Simulation summary

Within HSE06 on r2SCAN geometries, a Zn atom (bonded to 3 O and 1 H; to 4 O without the defect; 1.71 Å from the defect) at an O vacancy holding one H (charge +1; as H on metal; the missing O was bonded to 2 In and 2 Zn; nearest metals Zn at 1.8 Å, Zn at 1.8 Å, In at 2.6 Å, In at 2.7 Å and Ga at 2.8 Å) in a-InGaZnO4 obtained at a quenching rate of 270 K ps⁻¹ (remark: such values missed their lab check; a learned potential made the glass) is found to have a ⁶⁷Zn C_Q of 36.1 MHz.

A Zn atom (bonded to 5 O at 1.95 to 2.31 Å) in amorphous Ga-Zn oxide (Ga:Zn = 1:5) (defect-free, quenched sample 2) was studied in DFT-r2SCAN (remark: such values missed their lab check; a learned potential made the glass; the sign means little, as η is near 1), where its ⁶⁷Zn C_Q equals -13.7 MHz and its quadrupolar asymmetry equals 0.96.